Formula, System, Theory, Remark, Base-10 logarithm of the per-site reverse rate constant in s⁻¹ at 300 °C and unit coverages
the reaction N2H4* + F* → NH2NH* + HF* on Ru(0001) precovered with 11.8 F per nm², 1.02 nm² cell, harmonic transition-state theory on rev-vdW-DF2, this method missed its lab check on clean surfaces' barriers; an adsorbed state may be short-lived, 3.1